Compound & Symmetry & System & Method & Result \\
\hline
tetragonal NbRh4Zn2Ga & P4/mmm & - & r2SCAN meta-GGA & ΔHf -0.7 eV/atom \\
Ta4AuC3 & P63/mmc & - & r2SCAN meta-GGA & volume 13 Å³ per atom \\
tetragonal Pb16PdZr3Ti12O48 & I4mm & - & r2SCANh & volume 13 Å³ per atom \\
tetragonal BaAu2SnSe4 & P422 & (101) face & r2SCAN meta-GGA & surface energy per unit area 0.5 J m⁻² \\
orthorhombic CaCuMnO4 & Pmc21 & - & a learned potential, on a structure that the potential relaxed and DFT didn't & mean atomic volume of the structure optimised with a machine-learned potential and not with DFT 10.16 Å³ per atom; MLIP formation energy (MLIP-relaxed structure, no DFT relaxation) -1.988 eV/atom; MLP-predicted formation energy with respect to competing phases for a structure relaxed by the MLP only, without DFT 54 meV per atom \\
HfNi4P4 & P4/mmm & - & r2SCAN meta-GGA & ΔHf -0.6 eV/atom \\
orthorhombic CsTi3O6 & Immm & - & r2SCAN+rVV10 & shear modulus 35 GPa; Young's modulus 91 GPa \\
Fe2VGa & Fm-3m & - & r2SCAN+rVV10 & shear modulus 100 GPa; Young's modulus 250 GPa \\
orthorhombic Ni8Ir18Sn & Immm & - & r2SCAN meta-GGA & magnetization M 0.0 μB per atom \\
hexagonal CsTh2As2P & P63mc & - & r2SCAN+rVV10 & lowest energy change on exchanging the positions of two dissimilar atoms 4.28 eV \\
monoclinic HfTi5Cr6C9 & Cm & - & r2SCAN meta-GGA & ΔHf -0.5 eV/atom \\
orthorhombic Co2ZrGe & Pnma & - & r2SCAN meta-GGA & volume 14 Å³ per atom \\
monoclinic LiCa4YMg2S8 & C2/m & - & r2SCAN meta-GGA & magnetization M 0.0 μB per atom \\
monoclinic Cs4Na3CaSbTe3 & C2/m & - & HSE06 hybrid DFT & computed minimum vertical gap between the valence and conduction bands 2.10 eV; computed SOC-corrected band gap 1.97 eV \\
CsCuAl2Se4 & Ima2 & - & HSEsol & ΔHf -1.0 eV/atom \\
tetragonal CsSrRu4As4 & P4/mmm & - & r2SCAN meta-GGA & density 6.90 g/cm3 \\
tetragonal Sr2ZrTiN4 & P4mm & - & r2SCAN meta-GGA & bulk modulus 122 GPa \\
rhombohedral CuGe8Se8 & R3m & - & r2SCAN+rVV10 & ΔHf -0.1 eV/atom \\
triclinic Ca16La7BeSb8O48 & P1 & - & r2SCANh & volume 14 Å³ per atom \\
orthorhombic NdCu3Ni4O12 & Immm & - & r2SCAN meta-GGA & volume 10 Å³ per atom \\
monoclinic TlScW2O8 & C2/c & (110) face & r2SCAN meta-GGA & surface energy per unit area 0.5 J m⁻² \\
monoclinic (H3O)UO2(HSeO3)(SeO4) & P21/c & - & HSE06 hybrid DFT & computed band-gap energy 4.5 eV \\
hexagonal Er3Ni7B2 & P63/mmc & - & r2SCAN meta-GGA & density 10.14 g/cm3; formation energy with respect to competing phases -24 meV per atom; electronic density of states at the Fermi level N(EF) 0.46 per eV per atom \\
tetragonal Fe2VAl & I4/mmm & - & r2SCAN meta-GGA & ΔHf -0.2 eV/atom \\
monoclinic TiTaSi2 & P21/m & - & DFT (PBEsol) & volume 15 Å³ per atom \\
hexagonal Ta4PtZn2 & P6/mmm & - & r2SCAN meta-GGA & shear modulus 111 GPa; Young's modulus 284 GPa \\
triclinic (H3O)2(N2O5)(NO3)2 & P-1 & - & HSE06 hybrid DFT & computed band-gap energy 5.0 eV \\
LiAsTeO6 & R3 & - & r2SCAN+rVV10 & density 5.74 g/cm3; formation energy with respect to competing phases 97 meV per atom; cohesion energy 4.04 eV/atom \\
orthorhombic CsRbMn2Zn2As4 & C222 & - & r2SCAN meta-GGA & ΔHf -0.6 eV/atom \\
triclinic MnGa2AlO6 & P-1 & - & HSE06 hybrid DFT & ΔHf -2.2 eV/atom \\
orthorhombic SrZn15SeS15 & Pmc21 & - & r2SCANh & volume 21 Å³ per atom \\
monoclinic TlGaO2 & P21/m & - & r2SCAN meta-GGA & magnetization M 0.0 μB per atom \\